DFT results

formula  space group  system  functional  remark  result
α-Al$_2$O$_3$  R-3c  pair made of a Ca dopant on an Al site and a C dopant on an O site, charge -1, spin 1, about C1 symmetry, nucleus: O with 4 Al at 1.85 to 1.97 Å, 2.66 Å from the atom with the most spin  PBEsol on HSE06 geometries  -  isotropic ¹⁷O hyperfine constant A$_{iso}$ -15.4 MHz; ¹⁷O anisotropic hfi parameter (A∥ − a)/2 -3.94 MHz; electric quadrupole interaction constant eQV_zz/h of O-17 2.01 MHz; spin density integrated over the atom's Voronoi cell 0.052 electrons
ferroelectric orthorhombic HfO$_2$  -  pair made of the O self-interstitial and a Ti dopant on a Hf site, charge +1, spin 1/2, about C1 symmetry, nucleus: O with 1 Ti at 1.99 Å and 2 Hf at 2.09 to 2.12 Å, 3.34 Å from the atom with the most spin  r2SCAN on HSE06 geometries  this charge is never the stable one; the electron may be partly the host's own; in a test radical the isotropic part was over 25% off the all-electron value  isotropic ¹⁷O hyperfine constant A$_{iso}$ -5.36 MHz; ¹⁷O anisotropic hfi parameter (A∥ − a)/2 -4.60 MHz